DFT results

According to r2SCAN meta-GGA, F8InNa2Zn (P2/m, no. 10) has a Na-site Vzz of -0.30 ×10²¹ V/m², a (Vxx − Vyy)/Vzz at the Na site of 0.20, an absolute value of the nuclear quadrupole coupling constant of sodium of 0.764 MHz, a highest Na NQR frequency of 0.385 MHz, a Zn-site Vzz of 7.94 ×10²¹ V/m² and a (Vxx − Vyy)/Vzz at the Zn site of 0.05.